* monoclinic Hf<sub>5</sub>Ti<sub>3</sub>Cr<sub>6</sub> (Pm): DFT (r2SCAN) ΔE<sub>f</sub> 0.24 eV/atom
* orthorhombic In<sub>4</sub>GaAs<sub>3</sub>Sb<sub>2</sub> (Imm2): DFT (PBEsol) ΔE<sub>f</sub> -0.01 eV/atom
* cubic Pd<sub>6</sub>BBi<sub>2</sub> (Fm-3m): hybrid DFT (HSE06) ΔE<sub>f</sub> -0.41 eV/atom
* tetragonal Y<sub>2</sub>MnPt<sub>3</sub>Si<sub>4</sub> (P-4m2): hybrid DFT (HSE06) ΔE<sub>f</sub> -0.93 eV/atom
* tetragonal CuPb<sub>4</sub>S<sub>2</sub>Te<sub>3</sub> (I4mm): WC (remark: doubtful: it includes the strain energy of another functional's geometry) ΔE<sub>f</sub> -0.25 eV/atom
* rhombohedral Ta<sub>2</sub>Co<sub>3</sub>Ag<sub>2</sub> (R3m): DFT (r2SCAN) ΔE<sub>f</sub> 0.37 eV/atom
* monoclinic Mg<sub>4</sub>CdZnS<sub>6</sub> (P2/m): SevenNet-l3i5 (machine-learned potential) ΔE<sub>f</sub> -1.09 eV/atom
* triclinic Zn<sub>5</sub>HgTe<sub>6</sub> (P1): PET-OMAD-S (machine-learned potential) ΔE<sub>f</sub> -0.24 eV/atom